DFT results

## L12 Co₃Ti (Pm3̄m, No. 221), +1.5% axial strain along [111] at fixed cross-section
r2SCAN meta-GGA results
remark: doubtful
net magnetic moment μ: 0.70 μB/atom

## Cd₂Fe₃Ti (P4/mmm, No. 123)
PET-OMat-S (machine-learned potential) results
atomic volume: 15.4 Å³/atom

## CoNi₆Pd (P6̄m2, No. 187)
EAM (force field) results
B0: 162 GPa

## Mo₂S₂Se₄Ta (P3m1, No. 156)
rev-vdW-DF2 results
atomic volume: 20.6 Å³/atom